Relaxed structures from a DFT study of an adlayer of Cp on Al/Cu-terminated η2-CuAl(001) (axes b < c < a)

They can include metastable forms and reference structures, such as a clean host or a free molecule. Learned potentials proposed many of the starting structures, and made any amorphous part.

A slab (Al72C15Cu66H15), relaxed in rev-vdW-DF2 with the first 96 atoms held:
168
Lattice="12.7364 0 0 -3.9308 11.6078 0 0 0 30" pbc="T T F"
Al 2.988 1.012 6
Al 9.356 1.012 6
Cu 0.957 2.48 6.026
Cu 7.325 2.48 6.026
Al 1.677 4.881 6
Al 8.045 4.881 6
Cu -0.354 6.35 6.026
Cu 6.015 6.35 6.026
Al 0.367 8.75 6
Al 6.735 8.75 6
Cu -1.664 10.219 6.026
Cu 4.704 10.219 6.026
Al 0.236 0.08 6.053
Al 6.604 0.08 6.053
Al -1.074 3.949 6.053
Al 5.294 3.949 6.053
Al -2.385 7.819 6.053
Al 3.984 7.819 6.053
Cu 3.058 3.192 7.314
Cu 9.426 3.192 7.314
Cu 1.748 7.061 7.314
Cu 8.116 7.061 7.314
Cu 0.438 10.931 7.314
Cu 6.806 10.931 7.314
Cu 5.284 1.789 7.399
Cu 11.652 1.789 7.399
Cu 3.973 5.659 7.399
Cu 10.341 5.659 7.399
Cu 2.663 9.528 7.399
Cu 9.031 9.528 7.399
Al 0.909 2.464 8.638
Al 7.277 2.464 8.638
Al -0.401 6.334 8.638
Al 5.967 6.334 8.638
Al -1.711 10.203 8.638
Al 4.657 10.203 8.638
Al 3.487 1.181 8.86
Al 9.855 1.181 8.86
Al 2.177 5.05 8.86
Al 8.545 5.05 8.86
Al 0.866 8.919 8.86
Al 7.235 8.919 8.86
Al 4.754 3.767 9.083
Al 11.123 3.767 9.083
Al 3.444 7.636 9.083
Al 9.812 7.636 9.083
Al 2.134 11.505 9.083
Al 8.502 11.505 9.083
Cu 1.69 0.572 10.321
Cu 8.059 0.572 10.321
Cu 0.38 4.442 10.321
Cu 6.748 4.442 10.321
Cu -0.93 8.311 10.321
Cu 5.438 8.311 10.321
Cu 2.605 3.039 10.406
Cu 8.974 3.039 10.406
Cu 1.295 6.908 10.406
Cu 7.663 6.908 10.406
Cu -0.015 10.777 10.406
Cu 6.353 10.777 10.406
Al 3.986 1.35 11.72
Al 10.354 1.35 11.72
Al 0.37 2.282 11.668
Al 6.738 2.282 11.668
Cu 4.707 3.75 11.694
Cu 11.075 3.75 11.694
Al 2.676 5.219 11.72
Al 9.044 5.219 11.72
Al -0.941 6.151 11.668
Al 5.427 6.151 11.668
Cu 3.397 7.62 11.694
Cu 9.765 7.62 11.694
Al 1.366 9.088 11.72
Al 7.734 9.088 11.72
Al -2.251 10.02 11.668
Al 4.117 10.02 11.668
Cu 2.086 11.489 11.694
Cu 8.455 11.489 11.694
Cu 1.75 0.593 12.982
Cu 8.119 0.593 12.982
Cu 0.44 4.462 12.982
Cu 6.808 4.462 12.982
Cu -0.87 8.331 12.982
Cu 5.498 8.331 12.982
Cu 2.666 3.059 13.067
Cu 9.034 3.059 13.067
Cu 1.355 6.928 13.067
Cu 7.723 6.928 13.067
Cu 0.045 10.798 13.067
Cu 6.413 10.798 13.067
Al 4.659 3.734 14.305
Al 11.028 3.734 14.305
Al 3.349 7.604 14.305
Al 9.717 7.604 14.305
Al 2.039 11.473 14.305
Al 8.407 11.473 14.305
Al 7.203 2.442 14.549
Al -0.484 6.295 14.522
Al 0.882 2.436 14.589
Al 5.984 6.294 14.612
Al -1.719 10.222 14.591
Al 4.639 10.238 14.598
Al 3.447 1.176 14.745
Al 2.117 5.059 14.736
Al 0.844 8.874 14.718
Al 7.229 8.917 14.675
Al 9.788 1.206 14.752
Al 8.516 4.995 14.775
Cu 11.784 1.86 16.049
Cu 4.108 5.725 16.013
Cu 5.055 8.17 15.976
Cu 2.829 9.551 16.017
Cu 9.22 9.564 16.016
Cu 5.427 1.852 16.08
Cu -0.064 4.272 16.123
Cu 10.516 5.684 16.123
Cu -1.359 8.167 16.089
Cu 1.203 0.39 16.207
Cu 7.561 0.385 16.222
Cu 6.266 4.312 16.219
Al 3.923 3.5 17.142
Cu 7.141 8.803 17.128
Al 1.313 11.22 17.115
Al 7.688 11.204 17.085
Cu 3.284 1.107 17.249
Cu 9.684 1.067 17.237
Cu 2.034 5.015 17.23
Al 0.095 6.504 17.236
Cu 0.76 8.848 17.2
Al 7.787 2.663 17.258
Cu 8.378 5.09 17.28
Al 9.232 7.441 17.388
Al 1.165 2.554 17.529
Al 10.496 3.518 17.452
Al 2.931 7.446 17.495
Al 4.969 10.188 17.544
Al -1.393 10.256 17.544
Al 6.213 6.495 17.579
C 3.965 7.816 19.224
C 5.217 6.952 19.417
C 4.47 9.255 19.398
H 0.099 4.578 19.641
C -2.931 8.773 19.626
H 8.75 9.034 19.575
C -1.837 9.73 19.616
C 0.429 2.371 19.702
C 11.032 3.254 19.695
C -0.324 3.577 19.676
H 5.043 5.951 19.842
H 3.742 9.964 19.822
C 12.219 1.291 19.881
C 10.942 1.819 19.887
C -2.404 7.503 19.885
H -1.988 10.763 19.947
H 12.481 0.239 20.001
H 10.013 1.261 20.006
H 1.482 2.324 19.993
H 10.245 3.965 19.959
H 9.754 6.586 20.005
H 3.235 7.585 20.029
C -0.655 8.974 19.98
C -0.992 7.633 20.088
C 6.177 7.822 20.109
C 5.759 9.123 20.096
H 0.338 9.399 20.129
H -0.308 6.823 20.338
H 7.127 7.475 20.523
H 6.329 9.967 20.494

A slab (Al72C15Cu66H15), relaxed in rev-vdW-DF2 with the first 96 atoms held:
168
Lattice="12.7364 0 0 -3.9308 11.6078 0 0 0 30" pbc="T T F"
Al 2.988 1.012 6
Al 9.356 1.012 6
Cu 0.957 2.48 6.026
Cu 7.325 2.48 6.026
Al 1.677 4.881 6
Al 8.045 4.881 6
Cu -0.354 6.35 6.026
Cu 6.015 6.35 6.026
Al 0.367 8.75 6
Al 6.735 8.75 6
Cu -1.664 10.219 6.026
Cu 4.704 10.219 6.026
Al 0.236 0.08 6.053
Al 6.604 0.08 6.053
Al -1.074 3.949 6.053
Al 5.294 3.949 6.053
Al -2.385 7.819 6.053
Al 3.984 7.819 6.053
Cu 3.058 3.192 7.314
Cu 9.426 3.192 7.314
Cu 1.748 7.061 7.314
Cu 8.116 7.061 7.314
Cu 0.438 10.931 7.314
Cu 6.806 10.931 7.314
Cu 5.284 1.789 7.399
Cu 11.652 1.789 7.399
Cu 3.973 5.659 7.399
Cu 10.341 5.659 7.399
Cu 2.663 9.528 7.399
Cu 9.031 9.528 7.399
Al 0.909 2.464 8.638
Al 7.277 2.464 8.638
Al -0.401 6.334 8.638
Al 5.967 6.334 8.638
Al -1.711 10.203 8.638
Al 4.657 10.203 8.638
Al 3.487 1.181 8.86
Al 9.855 1.181 8.86
Al 2.177 5.05 8.86
Al 8.545 5.05 8.86
Al 0.866 8.919 8.86
Al 7.235 8.919 8.86
Al 4.754 3.767 9.083
Al 11.123 3.767 9.083
Al 3.444 7.636 9.083
Al 9.812 7.636 9.083
Al 2.134 11.505 9.083
Al 8.502 11.505 9.083
Cu 1.69 0.572 10.321
Cu 8.059 0.572 10.321
Cu 0.38 4.442 10.321
Cu 6.748 4.442 10.321
Cu -0.93 8.311 10.321
Cu 5.438 8.311 10.321
Cu 2.605 3.039 10.406
Cu 8.974 3.039 10.406
Cu 1.295 6.908 10.406
Cu 7.663 6.908 10.406
Cu -0.015 10.777 10.406
Cu 6.353 10.777 10.406
Al 3.986 1.35 11.72
Al 10.354 1.35 11.72
Al 0.37 2.282 11.668
Al 6.738 2.282 11.668
Cu 4.707 3.75 11.694
Cu 11.075 3.75 11.694
Al 2.676 5.219 11.72
Al 9.044 5.219 11.72
Al -0.941 6.151 11.668
Al 5.427 6.151 11.668
Cu 3.397 7.62 11.694
Cu 9.765 7.62 11.694
Al 1.366 9.088 11.72
Al 7.734 9.088 11.72
Al -2.251 10.02 11.668
Al 4.117 10.02 11.668
Cu 2.086 11.489 11.694
Cu 8.455 11.489 11.694
Cu 1.75 0.593 12.982
Cu 8.119 0.593 12.982
Cu 0.44 4.462 12.982
Cu 6.808 4.462 12.982
Cu -0.87 8.331 12.982
Cu 5.498 8.331 12.982
Cu 2.666 3.059 13.067
Cu 9.034 3.059 13.067
Cu 1.355 6.928 13.067
Cu 7.723 6.928 13.067
Cu 0.045 10.798 13.067
Cu 6.413 10.798 13.067
Al 4.659 3.734 14.305
Al 11.028 3.734 14.305
Al 3.349 7.604 14.305
Al 9.717 7.604 14.305
Al 2.039 11.473 14.305
Al 8.407 11.473 14.305
Al 0.848 2.422 14.532
Al -1.785 10.171 14.549
Al 7.276 2.429 14.607
Al -0.414 6.352 14.586
Al 5.956 6.364 14.597
Al 4.62 10.188 14.583
Al 2.155 5.01 14.717
Al 8.539 5.045 14.675
Al 0.805 8.944 14.742
Al 3.432 1.158 14.761
Al 9.823 1.158 14.751
Al 7.187 8.918 14.752
Cu 6.355 4.301 15.982
Cu 4.148 5.675 16.013
Cu 10.518 5.706 16.011
Cu 2.797 9.606 16.047
Cu 5.434 1.817 16.054
Cu 11.81 1.856 16.083
Cu -0.03 4.295 16.081
Cu 9.163 9.593 16.084
Cu 1.225 0.416 16.177
Cu 7.604 0.431 16.163
Cu -1.43 8.119 16.227
Cu 4.953 8.135 16.182
Cu 8.441 4.931 17.126
Al 8.951 7.334 17.099
Al 2.681 7.358 17.114
Al 7.588 11.237 17.119
Cu 2.086 4.986 17.204
Cu 0.708 8.806 17.222
Cu 3.394 1.133 17.272
Cu 9.64 1.267 17.25
Al 1.438 2.638 17.263
Cu 7.017 8.835 17.259
Al -1.206 10.367 17.264
Al 10.551 3.598 17.391
Al 4.261 3.585 17.51
Al -0.067 6.366 17.521
Al 4.904 10.307 17.513
Al 1.543 11.261 17.469
Al 7.478 2.627 17.577
Al 6.253 6.339 17.553
C 5.275 3.974 19.244
C 6.527 3.103 19.433
C 5.787 5.415 19.401
C -1.544 4.73 19.578
H 10.113 4.885 19.583
C -0.572 5.817 19.583
H 7.934 0.544 19.724
C 4.187 9.932 19.737
C 2.112 10.943 19.685
C 3.518 11.178 19.71
H 6.34 2.131 19.911
C -0.869 3.539 19.883
H 5.07 6.116 19.86
H -0.863 6.828 19.889
C 3.179 8.908 19.859
C 1.934 9.514 19.852
H 5.301 0.081 19.984
H 11.412 2.552 19.975
C 0.68 5.215 19.98
H 3.379 7.842 19.977
H 0.972 9.014 19.956
H 5.243 9.799 19.981
C 0.508 3.839 20.098
H 4.55 3.751 20.055
C 7.503 3.982 20.098
C 7.089 5.283 20.078
H 1.612 5.757 20.145
H 1.282 3.116 20.353
H 8.455 3.635 20.506
H 7.67 6.129 20.456

A slab (Al72C20Cu66H20), relaxed in rev-vdW-DF2 with the first 96 atoms held:
178
Lattice="12.7364 0 0 -3.9308 11.6078 0 0 0 30" pbc="T T F"
Al 2.988 1.012 6
Al 9.356 1.012 6
Cu 0.957 2.48 6.026
Cu 7.325 2.48 6.026
Al 1.677 4.881 6
Al 8.045 4.881 6
Cu -0.354 6.35 6.026
Cu 6.015 6.35 6.026
Al 0.367 8.75 6
Al 6.735 8.75 6
Cu -1.664 10.219 6.026
Cu 4.704 10.219 6.026
Al 0.236 0.08 6.053
Al 6.604 0.08 6.053
Al -1.074 3.949 6.053
Al 5.294 3.949 6.053
Al -2.385 7.819 6.053
Al 3.984 7.819 6.053
Cu 3.058 3.192 7.314
Cu 9.426 3.192 7.314
Cu 1.748 7.061 7.314
Cu 8.116 7.061 7.314
Cu 0.438 10.931 7.314
Cu 6.806 10.931 7.314
Cu 5.284 1.789 7.399
Cu 11.652 1.789 7.399
Cu 3.973 5.659 7.399
Cu 10.341 5.659 7.399
Cu 2.663 9.528 7.399
Cu 9.031 9.528 7.399
Al 0.909 2.464 8.638
Al 7.277 2.464 8.638
Al -0.401 6.334 8.638
Al 5.967 6.334 8.638
Al -1.711 10.203 8.638
Al 4.657 10.203 8.638
Al 3.487 1.181 8.86
Al 9.855 1.181 8.86
Al 2.177 5.05 8.86
Al 8.545 5.05 8.86
Al 0.866 8.919 8.86
Al 7.235 8.919 8.86
Al 4.754 3.767 9.083
Al 11.123 3.767 9.083
Al 3.444 7.636 9.083
Al 9.812 7.636 9.083
Al 2.134 11.505 9.083
Al 8.502 11.505 9.083
Cu 1.69 0.572 10.321
Cu 8.059 0.572 10.321
Cu 0.38 4.442 10.321
Cu 6.748 4.442 10.321
Cu -0.93 8.311 10.321
Cu 5.438 8.311 10.321
Cu 2.605 3.039 10.406
Cu 8.974 3.039 10.406
Cu 1.295 6.908 10.406
Cu 7.663 6.908 10.406
Cu -0.015 10.777 10.406
Cu 6.353 10.777 10.406
Al 3.986 1.35 11.72
Al 10.354 1.35 11.72
Al 0.37 2.282 11.668
Al 6.738 2.282 11.668
Cu 4.707 3.75 11.694
Cu 11.075 3.75 11.694
Al 2.676 5.219 11.72
Al 9.044 5.219 11.72
Al -0.941 6.151 11.668
Al 5.427 6.151 11.668
Cu 3.397 7.62 11.694
Cu 9.765 7.62 11.694
Al 1.366 9.088 11.72
Al 7.734 9.088 11.72
Al -2.251 10.02 11.668
Al 4.117 10.02 11.668
Cu 2.086 11.489 11.694
Cu 8.455 11.489 11.694
Cu 1.75 0.593 12.982
Cu 8.119 0.593 12.982
Cu 0.44 4.462 12.982
Cu 6.808 4.462 12.982
Cu -0.87 8.331 12.982
Cu 5.498 8.331 12.982
Cu 2.666 3.059 13.067
Cu 9.034 3.059 13.067
Cu 1.355 6.928 13.067
Cu 7.723 6.928 13.067
Cu 0.045 10.798 13.067
Cu 6.413 10.798 13.067
Al 4.659 3.734 14.305
Al 11.028 3.734 14.305
Al 3.349 7.604 14.305
Al 9.717 7.604 14.305
Al 2.039 11.473 14.305
Al 8.407 11.473 14.305
Al -0.484 6.295 14.516
Al 5.898 6.291 14.525
Al 0.889 2.437 14.594
Al 7.264 2.441 14.605
Al -1.73 10.218 14.592
Al 4.62 10.216 14.57
Al 3.452 1.175 14.723
Al 9.817 1.165 14.732
Al 2.137 5.062 14.748
Al 8.512 5.062 14.744
Al 0.838 8.882 14.717
Al 7.21 8.89 14.713
Cu 2.831 9.556 16.033
Cu 9.204 9.555 16.039
Cu 5.416 1.871 16.056
Cu 11.778 1.875 16.053
Cu -0.043 4.273 16.124
Cu 6.323 4.276 16.126
Cu 4.156 5.692 16.11
Cu 10.532 5.679 16.114
Cu -1.36 8.165 16.101
Cu 5.022 8.155 16.064
Cu 1.194 0.391 16.202
Cu 7.554 0.397 16.212
Al 1.311 11.245 17.105
Al 7.686 11.249 17.081
Cu 3.278 1.127 17.203
Cu 9.64 1.121 17.219
Cu 2.09 4.963 17.245
Cu 8.451 4.958 17.237
Al 0.162 6.498 17.194
Al 6.496 6.493 17.237
Cu 0.748 8.868 17.194
Cu 7.117 8.857 17.191
Al 4.096 3.497 17.433
Al 9.254 7.414 17.401
Al 5.01 10.256 17.439
Al 1.201 2.567 17.525
Al 10.472 3.495 17.463
Al 2.922 7.446 17.465
Al -1.388 10.269 17.534
Al 7.563 2.576 17.557
C 3.483 7.977 19.508
H 8.658 9.428 19.525
H 3.273 10.223 19.544
H 0.124 4.574 19.631
H 6.249 4.666 19.6
C 9.659 9.011 19.623
C 3.934 9.361 19.601
C 0.458 2.368 19.701
C 6.814 2.5 19.67
C 11.062 3.249 19.737
C -0.298 3.573 19.684
C 5.929 3.629 19.676
C -1.858 9.767 19.675
C 4.607 3.169 19.8
C 9.969 7.645 19.751
H 2.465 7.719 19.83
C 5.985 1.341 19.936
C 12.253 1.288 19.904
C 10.976 1.817 19.934
H 9.242 6.846 19.919
C 4.607 7.177 19.939
H 12.519 0.239 20.03
C 4.664 1.738 19.998
H 1.511 2.323 19.995
H 7.849 2.581 20.018
H 3.74 3.801 20.005
H 10.278 3.968 19.988
C -1.351 7.543 20.005
C -0.81 8.814 19.996
C 5.27 9.359 20.024
H -1.839 10.815 19.991
H 6.356 0.329 20.085
H 10.05 1.256 20.065
H 4.583 6.095 20.051
H 3.806 1.088 20.164
H -0.814 6.616 20.2
C 5.689 8.006 20.204
H 0.235 9.072 20.166
H 5.877 10.244 20.219
H 6.684 7.69 20.512

A slab (Al72C20Cu66H20), relaxed in rev-vdW-DF2 with the first 96 atoms held:
178
Lattice="12.7364 0 0 -3.9308 11.6078 0 0 0 30" pbc="T T F"
Al 2.988 1.012 6
Al 9.356 1.012 6
Cu 0.957 2.48 6.026
Cu 7.325 2.48 6.026
Al 1.677 4.881 6
Al 8.045 4.881 6
Cu -0.354 6.35 6.026
Cu 6.015 6.35 6.026
Al 0.367 8.75 6
Al 6.735 8.75 6
Cu -1.664 10.219 6.026
Cu 4.704 10.219 6.026
Al 0.236 0.08 6.053
Al 6.604 0.08 6.053
Al -1.074 3.949 6.053
Al 5.294 3.949 6.053
Al -2.385 7.819 6.053
Al 3.984 7.819 6.053
Cu 3.058 3.192 7.314
Cu 9.426 3.192 7.314
Cu 1.748 7.061 7.314
Cu 8.116 7.061 7.314
Cu 0.438 10.931 7.314
Cu 6.806 10.931 7.314
Cu 5.284 1.789 7.399
Cu 11.652 1.789 7.399
Cu 3.973 5.659 7.399
Cu 10.341 5.659 7.399
Cu 2.663 9.528 7.399
Cu 9.031 9.528 7.399
Al 0.909 2.464 8.638
Al 7.277 2.464 8.638
Al -0.401 6.334 8.638
Al 5.967 6.334 8.638
Al -1.711 10.203 8.638
Al 4.657 10.203 8.638
Al 3.487 1.181 8.86
Al 9.855 1.181 8.86
Al 2.177 5.05 8.86
Al 8.545 5.05 8.86
Al 0.866 8.919 8.86
Al 7.235 8.919 8.86
Al 4.754 3.767 9.083
Al 11.123 3.767 9.083
Al 3.444 7.636 9.083
Al 9.812 7.636 9.083
Al 2.134 11.505 9.083
Al 8.502 11.505 9.083
Cu 1.69 0.572 10.321
Cu 8.059 0.572 10.321
Cu 0.38 4.442 10.321
Cu 6.748 4.442 10.321
Cu -0.93 8.311 10.321
Cu 5.438 8.311 10.321
Cu 2.605 3.039 10.406
Cu 8.974 3.039 10.406
Cu 1.295 6.908 10.406
Cu 7.663 6.908 10.406
Cu -0.015 10.777 10.406
Cu 6.353 10.777 10.406
Al 3.986 1.35 11.72
Al 10.354 1.35 11.72
Al 0.37 2.282 11.668
Al 6.738 2.282 11.668
Cu 4.707 3.75 11.694
Cu 11.075 3.75 11.694
Al 2.676 5.219 11.72
Al 9.044 5.219 11.72
Al -0.941 6.151 11.668
Al 5.427 6.151 11.668
Cu 3.397 7.62 11.694
Cu 9.765 7.62 11.694
Al 1.366 9.088 11.72
Al 7.734 9.088 11.72
Al -2.251 10.02 11.668
Al 4.117 10.02 11.668
Cu 2.086 11.489 11.694
Cu 8.455 11.489 11.694
Cu 1.75 0.593 12.982
Cu 8.119 0.593 12.982
Cu 0.44 4.462 12.982
Cu 6.808 4.462 12.982
Cu -0.87 8.331 12.982
Cu 5.498 8.331 12.982
Cu 2.666 3.059 13.067
Cu 9.034 3.059 13.067
Cu 1.355 6.928 13.067
Cu 7.723 6.928 13.067
Cu 0.045 10.798 13.067
Cu 6.413 10.798 13.067
Al 4.659 3.734 14.305
Al 11.028 3.734 14.305
Al 3.349 7.604 14.305
Al 9.717 7.604 14.305
Al 2.039 11.473 14.305
Al 8.407 11.473 14.305
Al -1.793 10.173 14.513
Al 4.575 10.172 14.511
Al 0.876 2.482 14.594
Al 7.241 2.481 14.589
Al -0.413 6.31 14.601
Al 5.957 6.311 14.602
Al 3.459 1.133 14.724
Al 9.825 1.134 14.726
Al 2.137 5.042 14.73
Al 8.506 5.039 14.729
Al 0.837 8.931 14.729
Al 7.206 8.932 14.729
Cu 5.439 1.829 16.047
Cu 11.805 1.833 16.045
Cu 1.233 0.436 16.107
Cu 7.602 0.436 16.106
Cu 4.101 5.75 16.053
Cu 10.469 5.75 16.054
Cu -1.348 8.145 16.111
Cu 5.021 8.145 16.11
Cu 2.847 9.601 16.112
Cu 9.217 9.598 16.115
Cu -0.129 4.306 16.212
Cu 6.237 4.307 16.21
Al 3.888 3.509 17.067
Al 10.258 3.51 17.073
Cu 3.324 1.143 17.198
Cu 9.69 1.145 17.202
Cu 1.965 5.053 17.218
Cu 8.331 5.053 17.214
Cu 0.784 8.868 17.209
Cu 7.152 8.867 17.209
Al -1.189 10.358 17.197
Al 5.173 10.356 17.196
Al 1.513 11.333 17.437
Al 7.87 11.332 17.416
Al 1.171 2.58 17.525
Al 7.539 2.583 17.513
Al -0.04 6.511 17.525
Al 6.322 6.508 17.535
Al 2.87 7.442 17.468
Al 9.239 7.439 17.484
H 10.376 5.316 19.535
H 3.888 5.36 19.543
H 1.499 0.122 19.552
H 7.974 0.254 19.574
C 0.606 0.734 19.642
C 5.743 0.227 19.702
C 12.019 0.266 19.749
C 7.036 0.799 19.651
C 0.591 2.165 19.653
C 6.913 2.216 19.693
C -2 6.336 19.652
C 4.303 6.359 19.652
C 9.904 7.496 19.66
C 3.539 7.558 19.685
C -0.656 6.738 19.822
C 5.676 6.689 19.782
C 4.812 1.316 19.932
C 5.514 2.505 19.921
C -0.78 2.555 19.919
H 8.845 7.453 19.933
H 2.473 7.582 19.93
H 1.62 10.787 19.945
C 11.172 1.421 19.967
H 1.455 2.756 19.977
H 7.73 2.884 19.982
C 5.739 8.111 20.046
C -1.97 8.615 19.979
C 4.462 8.633 19.977
H 7.81 10.839 19.964
H 3.739 1.202 20.079
H 10.097 1.387 20.137
H 5.098 3.501 20.064
H -1.117 3.58 20.061
H 6.451 5.967 20.051
H 0.163 6.06 20.071
C -0.669 8.162 20.074
H -2.311 9.637 20.138
H 4.18 9.672 20.14
H 6.652 8.674 20.238
H 0.209 8.772 20.281

A slab (Al72C20Cu66H20), relaxed in rev-vdW-DF2 with the first 96 atoms held:
178
Lattice="12.7364 0 0 -3.9308 11.6078 0 0 0 30" pbc="T T F"
Al 2.988 1.012 6
Al 9.356 1.012 6
Cu 0.957 2.48 6.026
Cu 7.325 2.48 6.026
Al 1.677 4.881 6
Al 8.045 4.881 6
Cu -0.354 6.35 6.026
Cu 6.015 6.35 6.026
Al 0.367 8.75 6
Al 6.735 8.75 6
Cu -1.664 10.219 6.026
Cu 4.704 10.219 6.026
Al 0.236 0.08 6.053
Al 6.604 0.08 6.053
Al -1.074 3.949 6.053
Al 5.294 3.949 6.053
Al -2.385 7.819 6.053
Al 3.984 7.819 6.053
Cu 3.058 3.192 7.314
Cu 9.426 3.192 7.314
Cu 1.748 7.061 7.314
Cu 8.116 7.061 7.314
Cu 0.438 10.931 7.314
Cu 6.806 10.931 7.314
Cu 5.284 1.789 7.399
Cu 11.652 1.789 7.399
Cu 3.973 5.659 7.399
Cu 10.341 5.659 7.399
Cu 2.663 9.528 7.399
Cu 9.031 9.528 7.399
Al 0.909 2.464 8.638
Al 7.277 2.464 8.638
Al -0.401 6.334 8.638
Al 5.967 6.334 8.638
Al -1.711 10.203 8.638
Al 4.657 10.203 8.638
Al 3.487 1.181 8.86
Al 9.855 1.181 8.86
Al 2.177 5.05 8.86
Al 8.545 5.05 8.86
Al 0.866 8.919 8.86
Al 7.235 8.919 8.86
Al 4.754 3.767 9.083
Al 11.123 3.767 9.083
Al 3.444 7.636 9.083
Al 9.812 7.636 9.083
Al 2.134 11.505 9.083
Al 8.502 11.505 9.083
Cu 1.69 0.572 10.321
Cu 8.059 0.572 10.321
Cu 0.38 4.442 10.321
Cu 6.748 4.442 10.321
Cu -0.93 8.311 10.321
Cu 5.438 8.311 10.321
Cu 2.605 3.039 10.406
Cu 8.974 3.039 10.406
Cu 1.295 6.908 10.406
Cu 7.663 6.908 10.406
Cu -0.015 10.777 10.406
Cu 6.353 10.777 10.406
Al 3.986 1.35 11.72
Al 10.354 1.35 11.72
Al 0.37 2.282 11.668
Al 6.738 2.282 11.668
Cu 4.707 3.75 11.694
Cu 11.075 3.75 11.694
Al 2.676 5.219 11.72
Al 9.044 5.219 11.72
Al -0.941 6.151 11.668
Al 5.427 6.151 11.668
Cu 3.397 7.62 11.694
Cu 9.765 7.62 11.694
Al 1.366 9.088 11.72
Al 7.734 9.088 11.72
Al -2.251 10.02 11.668
Al 4.117 10.02 11.668
Cu 2.086 11.489 11.694
Cu 8.455 11.489 11.694
Cu 1.75 0.593 12.982
Cu 8.119 0.593 12.982
Cu 0.44 4.462 12.982
Cu 6.808 4.462 12.982
Cu -0.87 8.331 12.982
Cu 5.498 8.331 12.982
Cu 2.666 3.059 13.067
Cu 9.034 3.059 13.067
Cu 1.355 6.928 13.067
Cu 7.723 6.928 13.067
Cu 0.045 10.798 13.067
Cu 6.413 10.798 13.067
Al 4.659 3.734 14.305
Al 11.028 3.734 14.305
Al 3.349 7.604 14.305
Al 9.717 7.604 14.305
Al 2.039 11.473 14.305
Al 8.407 11.473 14.305
Al -1.793 10.17 14.507
Al 4.586 10.172 14.52
Al 0.865 2.481 14.579
Al 7.251 2.486 14.597
Al -0.412 6.308 14.598
Al 5.951 6.308 14.597
Al 3.45 1.138 14.722
Al 9.832 1.135 14.723
Al 2.139 5.034 14.732
Al 8.503 5.046 14.735
Al 0.839 8.931 14.735
Al 7.208 8.927 14.731
Cu 5.427 1.844 16.021
Cu 1.239 0.435 16.096
Cu 7.616 0.432 16.084
Cu 11.809 1.825 16.051
Cu 4.103 5.743 16.056
Cu 10.473 5.747 16.055
Cu -1.336 8.145 16.105
Cu 5.022 8.145 16.115
Cu 2.857 9.59 16.117
Cu 9.218 9.602 16.109
Cu -0.127 4.31 16.209
Cu 6.25 4.303 16.21
Al 3.919 3.511 17.114
Al 10.264 3.503 17.073
Cu 3.321 1.149 17.203
Cu 9.697 1.135 17.201
Cu 1.974 5.043 17.221
Cu 8.343 5.037 17.23
Cu 0.794 8.88 17.224
Cu 7.156 8.873 17.212
Al -1.199 10.355 17.195
Al 5.183 10.36 17.218
Al 1.498 11.348 17.358
Al 1.18 2.582 17.483
Al 7.536 2.553 17.527
Al -0.03 6.514 17.531
Al 6.348 6.512 17.504
Al 2.884 7.431 17.505
Al 9.244 7.442 17.457
Al 7.907 11.335 17.464
C 6.94 1.965 19.529
H 4.194 5.286 19.533
H 3.207 11.324 19.507
C 12.244 0.192 19.64
H 1.729 0.525 19.594
C 6.48 0.581 19.568
H 10.233 5.407 19.558
C 3.582 7.437 19.643
C 0.726 0.942 19.654
C 4.49 6.326 19.653
C -2.068 6.399 19.653
C 9.933 7.613 19.687
C 0.412 2.312 19.777
C -0.685 6.7 19.765
C 5.127 0.578 19.922
C 11.181 1.143 19.913
H 7.944 2.208 19.903
C 5.801 2.76 19.934
C 5.795 6.808 19.866
H 2.536 7.321 19.948
H 8.867 7.67 19.924
H 8.273 10.743 19.92
H 10.131 0.882 20.039
C 11.723 2.414 19.963
H 1.131 3.104 19.998
H 0.071 5.961 20.042
C -0.587 8.123 20.018
C 4.373 8.601 19.993
C -1.854 8.671 19.957
C 4.705 1.933 20.119
H 11.176 3.341 20.133
H 5.822 3.839 20.071
H 6.664 6.187 20.088
C 5.697 8.228 20.111
H -2.111 9.718 20.113
H 0.579 11.301 20.079
H 0.341 8.666 20.196
H 3.972 9.598 20.165
H 6.533 8.888 20.336
H 3.699 2.246 20.394
